crystal  symmetry  case  theory  remark  result
PdGaO2  R-3m, #166  -  PBEsol+DMFT  -  largest lasting moment of a d shell in the paramagnet 0.090 μB; largest instantaneous moment of a d shell 0.884 μB; mass enhancement of the quasiparticles 1.286
CrRh2Te4  C2/m, #12  -  PBEsol+DMFT  -  largest lasting moment of a d shell in the paramagnet 3.502 μB; largest instantaneous moment of a d shell 3.719 μB
Pt8Cu  I4/mmm, #139  Ni(Pt) (next to 2 Cu and 10 Pt), 6.25% Ni  PBEsol+DMFT  -  largest lasting moment of a d shell in the paramagnet 0.519 μB; largest instantaneous moment of a d shell 1.074 μB
Sr2Ni3  P-3m1  -  PBEsol+DMFT  -  largest lasting moment of a d shell in the paramagnet 0.172 μB; largest instantaneous moment of a d shell 0.979 μB; mass enhancement of the quasiparticles 1.635
L12 Fe3Ga  -  (311) slab, 5.4 Å film  PBEsol+DMFT  -  largest lasting moment of a d shell in the paramagnet 2.528 μB; largest instantaneous moment of a d shell 2.736 μB
RuIrO4  I41md  neutral H interstitial, 24-atom cell  PBEsol+DMFT  -  largest lasting moment of a d shell in the paramagnet 0.349 μB; largest instantaneous moment of a d shell 1.485 μB
Hf2ZrFe9  R-3m  Nb substituting for Zr, 1 in 4  PBEsol+DMFT  -  largest lasting moment of a d shell in the paramagnet 1.314 μB; largest instantaneous moment of a d shell 2.162 μB
WCo3  Pmmn, #59  (100) slab, 4.0 Å film  PBEsol+DMFT  -  largest lasting moment of a d shell in the paramagnet 0.467 μB; largest instantaneous moment of a d shell 1.529 μB; mass enhancement of the quasiparticles 1.763
KMnSb  P4/nmm  (100) surface, 11.4 Å film  PBEsol+DMFT  not the ground state  largest lasting moment of a d shell in the paramagnet 3.870 μB; largest instantaneous moment of a d shell 3.958 μB
CoPdAs6  C2/m, #12  -  PBEsol+DMFT  -  largest lasting moment of a d shell in the paramagnet 0.150 μB; largest instantaneous moment of a d shell 1.341 μB; mass enhancement of the quasiparticles 1.101
SrMoNiP2  I-4m2, #119  -  PBEsol+DMFT  -  largest lasting moment of a d shell in the paramagnet 0.154 μB; largest instantaneous moment of a d shell 1.745 μB
Rh4Cu5  I4/mmm, #139  -  PBEsol+DMFT  -  largest lasting moment of a d shell in the paramagnet 0.202 μB; largest instantaneous moment of a d shell 1.235 μB; mass enhancement of the quasiparticles 1.242
Ba2RuH6  Fm-3m, #225  -  PBEsol+DMFT  -  largest lasting moment of a d shell in the paramagnet 0.020 μB; largest instantaneous moment of a d shell 1.179 μB
NiBiO4  I41md  (110) surface, 7.1 Å film  PBEsol+DMFT  -  largest lasting moment of a d shell in the paramagnet 0.934 μB; largest instantaneous moment of a d shell 1.398 μB
VPdS2  P-6m2, #187  (11-20) slab, 7.7 Å film  PBEsol+DMFT  -  largest lasting moment of a d shell in the paramagnet 0.653 μB; largest instantaneous moment of a d shell 1.907 μB; mass enhancement of the quasiparticles 1.397
Co2CuAl2  R-3m, #166  -  PBEsol+DMFT  -  largest lasting moment of a d shell in the paramagnet 0.499 μB; largest instantaneous moment of a d shell 1.485 μB
FeAs4  C2/m, #12  (001) slab, 9.3 Å film  PBEsol+DMFT  -  largest lasting moment of a d shell in the paramagnet 0.260 μB; largest instantaneous moment of a d shell 1.673 μB; mass enhancement of the quasiparticles 1.235
Fe3GaGe2  P6/mmm, #191  -  PBEsol+DMFT  -  largest lasting moment of a d shell in the paramagnet 1.277 μB; largest instantaneous moment of a d shell 2.052 μB
Pt3Si  C2/m  Fe substituting for Pt (site 1 of 3), 16.7% Fe  PBEsol+DMFT  -  largest lasting moment of a d shell in the paramagnet 1.878 μB; largest instantaneous moment of a d shell 2.336 μB
HT-TiPtGe  Pnma, #62  -  PBEsol+DMFT  -  largest lasting moment of a d shell in the paramagnet 0.091 μB; largest instantaneous moment of a d shell 1.636 μB; mass enhancement of the quasiparticles 1.163
MoPt3  P6_3/mmc, #194  -  PBEsol+DMFT  -  largest lasting moment of a d shell in the paramagnet 0.216 μB; largest instantaneous moment of a d shell 1.801 μB; mass enhancement of the quasiparticles 1.120
dicobalt phosphide  P-62m, #189  -  PBEsol+DMFT  -  largest lasting moment of a d shell in the paramagnet 0.418 μB; largest instantaneous moment of a d shell 1.436 μB
Ti3C  Immm, #71  -  PBEsol+DMFT  -  largest lasting moment of a d shell in the paramagnet 0.138 μB; largest instantaneous moment of a d shell 1.606 μB; mass enhancement of the quasiparticles 1.173
LaIrPd  Imma  -  PBEsol+DMFT  -  largest lasting moment of a d shell in the paramagnet 0.020 μB; largest instantaneous moment of a d shell 0.784 μB; mass enhancement of the quasiparticles 1.011
Pd2NiGe4  C2/m, #12  -  PBEsol+DMFT  -  largest lasting moment of a d shell in the paramagnet 0.048 μB; largest instantaneous moment of a d shell 0.987 μB; mass enhancement of the quasiparticles 1.069
MoMn2B4  Immm  (100) surface, 4.5 Å film  PBEsol+DMFT  -  largest lasting moment of a d shell in the paramagnet 2.663 μB; largest instantaneous moment of a d shell 3.042 μB
Ta4VN5  P-6m2, #187  -  PBEsol+DMFT  -  largest lasting moment of a d shell in the paramagnet 0.059 μB; largest instantaneous moment of a d shell 1.686 μB
TiMnFe2Ir2Al2  P-4m2, #115  -  PBEsol+DMFT  -  largest lasting moment of a d shell in the paramagnet 3.237 μB; largest instantaneous moment of a d shell 3.468 μB
delafossite PdCoO2  R-3m, #166  -  PBEsol+DMFT  -  largest lasting moment of a d shell in the paramagnet 0.096 μB; largest instantaneous moment of a d shell 1.030 μB
Mn2AuN  R-3m, #166  -  PBEsol+DMFT  -  largest lasting moment of a d shell in the paramagnet 2.744 μB; largest instantaneous moment of a d shell 3.151 μB
TiCo2Pt  P4/mmm  Au substituting for Pt, 25% Au  PBEsol+DMFT  -  largest lasting moment of a d shell in the paramagnet 0.424 μB; largest instantaneous moment of a d shell 1.597 μB
Ti3Pd2Al2  R-3m  neutral C interstitial, 28-atom cell  PBEsol+DMFT  -  largest lasting moment of a d shell in the paramagnet 0.775 μB; largest instantaneous moment of a d shell 1.773 μB